First-principles data

crystal; space group; theory; formation enthalpy [eV atom⁻¹]
Y2Ti2Si3; I213; r2SCAN; -0.53
MgSi₃; P2₁/m; r2SCAN; 0.01
Cr₃Ni₃Pd; I4mm; r2SCAN; 0.00
B₂TaZr₄; P2₁/m; r2SCAN; -0.44
FMoO₂; P4/mmm; r2SCAN+rVV10; -2.27
O₅RuW; C2; r2SCAN+rVV10; -1.82
Ga₃O₆Y; I4₁/acd; r2SCAN; -2.48
Se₅SnZn₃; P3m1; r2SCAN+rVV10; -0.68